| Compound | Space group | Functional | avg. NN distance (Ga) [Å] | avg. NN distance (In) [Å] |
|---|---|---|---|---|
| AlGa2In3N3As3 | Cm | r2SCAN | 1.951 | 2.282 |